First-principles data

InGa₄AsSb₄ [Cm], (010)-oriented surface, 4.3 Å thick film / HSE06 hybrid DFT / calculated lowest direct bandgap 1.918 eV
Sn₂PtS₆ (tin platinum sulfide) [C2/m], freestanding sheet, 2-layer stack / rev-vdW-DF2 / calculated lowest direct bandgap 1.621 eV
BiSF [P3m1], freestanding sheet, 2-layer stack / HSE12 / calculated lowest direct bandgap 2.168 eV
CdSn₄Se₅ (cadmium tin selenide) [I4/mmm], (100)-oriented surface, 8.4 Å thick film / HSE06 hybrid DFT / calculated lowest direct bandgap 1.458 eV